DFT results

| Compound | Space group | System | Theory | Remark | Lowest optical phonon at the zone centre (negative if imaginary) [cm⁻¹] |
|---|---|---|---|---|---|
| Zn2Cd2SeTe3 | C2, monoclinic | lattice parameters set to Zn2Cd2STe3 values | HSE06 | - | 43.50 |
| cesium germanium bromide | Pnma, orthorhombic | - | PET-OMat-S (machine-learned potential) | - | -66.72 |
| Zn6SeSTe4 | I222, orthorhombic | -1.6% isotropic strain within the (010) plane | PET-OMat-S+D3(BJ) (machine-learned potential) | - | 51.11 |
| Cs2SrF4 | I4/mmm, tetragonal | - | PET-OMAD-S+D3(BJ) (machine-learned potential) | - | 17.55 |
| Ba2LuNbO6 | Fm-3m, cubic | - | HSE06 | doubtful: two programs disagree under PBEsol | -45.96 |
| Sc2GaN3 | I4/mmm, tetragonal | +2% isotropic strain within the (001) plane | PBEsol | - | -111.4 |
| Pb2CdS3 | Immm | +1.5% biaxial strain in the (001) plane | PBEsol | - | -59.72 |
| Al2GaN2As | P3m1, trigonal | - | HSE06 | - | 80.72 |